At the r²SCAN+rVV10 level, Cu4Rb2Se3 in Fmmm, No. 69 shows a net moment of 0.00 μB/atom.
At the DFT-PBE level, orthorhombic Sr2Si in Pnma shows a net moment of 0.00 μB/atom.
At the DFT-r2SCAN level, B2IrOsYb in C2/c, No. 15 shows a net moment of 0.08 μB/atom.
According to DFT-r2SCAN, CNU2 in R-3m, No. 166 has a net moment of 0.74 μB/atom.
According to DFT-PBE, B3CCo4Y in P2_1/m, No. 11 has a net moment of 0.00 μB/atom.
According to r²SCAN+U, Li2Ni2O5Ti in C2/c, No. 15 has a net moment of 0.00 μB/atom.
At the DFT-r2SCAN level, Lu2YFe3Al3 in Imma (remark: the magnetic order is undecided) shows a net moment of 0.65 μB/atom.
At the DFT-PBE level, La2LiO6Sb in P2_1/c, No. 14 shows a net moment of 0.00 μB/atom.
According to r²SCAN+D3, La2TeI2 in R-3m has a net moment of 0.00 μB/atom.
At the r²SCAN+rVV10 level, CuRb2S4Ta in Fddd, No. 70 shows a net moment of 0.00 μB/atom.
According to DFT-r2SCAN, B2GdInRh6 in Fm-3m, No. 225 has a net moment of 0.59 μB/atom.
At the r²SCAN+U level, SbPO4 (antimony orthophosphate) in P2_1/m, No. 11 shows a net moment of 0.00 μB/atom.